1. cubic InAl3P4 [P-43m], I-on-P substitution, an ordered alloy: r2SCAN Bader charge of the I atom (defect charge +2) -0.74 e, Bader charge of the I atom (defect charge 0) -0.82 e